hydroxyl-covered monoclinic HfO₂(001) with a bridging OH density of 7.6 × 10¹⁴ cm⁻², C atom (in C4HF6; bonded to 2 F and C) of reacted hexafluorobutadiene (turned into C4HF6 (with H from the slab, on Hf and O)), surface coverage 0.95 nm⁻² by r2SCAN on r2SCAN+rVV10 geometries (remark: other products may be lower; less sure, as electrons probably drifted into a level that the hole pulls down) -> final-state partial charge on C from Bader analysis, including the charge of the core hole 0.28 e, number of electrons gained by the adsorbate on core-hole formation from Bader analysis, which overestimates the charge transfer 0.19